compound; system; method; remark; result
α-cristobalite SiO2(101) surface with 4.9 single silanol groups/nm²; reaction O-H* + SiCl4 + NMe3 → O-SiCl3* + NMe3·HCl (first ligand exchange), lateral cell size 1.63 nm²; RPBE//r2SCAN+rVV10; not checked against measurements; "co-adsorption energy of both molecules before reaction (negative if bound) -0.06 eV; reaction energy (from the separated reactants to the separated products) -0.56 eV; reaction energy (from the separated reactants to the separated products, at the best site found) -0.54 eV; reaction energy (from the separated reactants to the adsorbed products, before desorption) -1.02 eV; desorption energy of the gaseous product 0.47 eV"
a-Si3N4 surface at coverages of 4.3 nm⁻² for NH2 and 4.3 nm⁻² for NH; etch step (*N)2(*NH)Si(NH2) + HF(g) + NH3(g) → (*N)2(*NH)SiF + NH3(g) + NH3(g) (HF replacing NH2, with NH3 as the proton's relay), initial d(Si-N) = 1.71, 1.71, 1.81, 1.85 Å at the reacting Si, 1.71 Å bond broken, cell area 1.16 nm²; r2SCAN+rVV10; "not checked against measurements; a proton is already shared or passed in the adsorbed state; one patch of a glass that a learned potential made; one site of one small amorphous model; the surface is metastable, as it has a lower form"; co-adsorption energy of both molecules before reaction (negative if bound) -1.64 eV